TiN (Fm-3m), A step (close-packed, with a square microfacet) on the Ti-ended (111) surface, unreconstructed, one layer high, from the vicinal (112) surface with terraces 6.9 Å wide, lowest-energy edge termination in PBEsol at midway chemical potentials, whose least coordinated atom is N with 3 neighbours, with 1.3 more N atoms per period than the crystal and its terraces would have / LDA on rescaled PBEsol geometries (remark: such dipoles came out smaller than the few measured ones) / step dipole moment per period (positive if it lowers the work function): 0.414 D
Ir (No. 225), surface step with line direction [001] on the (110) plane, unreconstructed, one layer high, from the vicinal (650) surface with terraces 14.9 Å wide / LDA on rescaled PBEsol geometries (remark: rough, as it depends on the slab's thickness; such dipoles came out smaller than the few measured ones) / step dipole moment per period (positive if it lowers the work function): 0.049 D